DFT results

crystal; method; remark; result
a-Ta2O5–Sc2O3 (89 mol% Ta2O5, 11 mol% Sc2O3); r²SCAN+rVV10; a learned potential made the glass; material density 7.29 g/cc
a-B2O3–P2O5–Al2O3 (59 mol% B2O3, 23 mol% P2O5, 18 mol% Al2O3); r²SCAN+rVV10; "a learned potential made the glass; this method failed its lab check; its conductivities tend to be low"; "thermal conductivity (Allen-Feldman, 300 K) 0.672 W/m·K; heat diffusivity at 300 K 0.382 mm²/s"